Simulation summary

| Compound | Case | Theory | Remark | Result |
|---|---|---|---|---|
| monoclinic hafnium(IV) oxide | Tc-on-Hf substitution, total magnetic moment 2 μB for q = -1 and 1 μB for q = -2 | DD-r2SCAN + one-dimensional multiphonon theory with HSE06 coupling | such values missed their lab check badly, and real capture can be far faster | direct non-radiative multiphonon capture cross-section for electrons at 300 K, defect initially in charge state -1 1e-17 cm² |
| wurtzite gallium(III) nitride | Sb_N center, net spin 2 μB at charge +2 and 1 μB at charge +1 | HSE06 + one-dimensional multiphonon theory | the spin is unsure; from an extrapolated curve; such values missed their lab check badly, and real capture can be far faster | direct MPE hole capture cross section at 300 K (initial charge +1) 1.2e-16 cm²; direct MPE hole capture cross section at 150 K (initial charge +1) 2.6e-17 cm²; direct MPE hole capture cross section at 450 K (initial charge +1) 2.2e-16 cm²; hole capture coefficient Cp at 300 K by direct multiphonon capture, initial charge state +1 1.2e-09 cm³/s; local Arrhenius activation energy of the cross-section for capturing a hole at charge +1, near 300 K 0.05 eV |